{"formula": "BaHf(BO3)2", "sg": "R-3c", "xc": "r2SCAN+rVV10", "net moment [μB per atom]": 0.00}
{"formula": "Mg6GaSn2", "sg": "Immm", "xc": "DFT (r2SCAN)", "net moment [μB per atom]": 0.00}
{"formula": "Mg4Ag3Al intermetallic", "sg": "Im-3m", "xc": "DFT (r2SCAN)", "net moment [μB per atom]": 0.00}
{"formula": "titanium niobium boride (Ti2Nb3B6)", "sg": "Cmmm", "case": "(0 1 0) surface plane", "xc": "the study of adsorption in HSE06 (starting from r2SCAN's structures)", "adsorption energy of H by HSE06 [eV]": -1.15}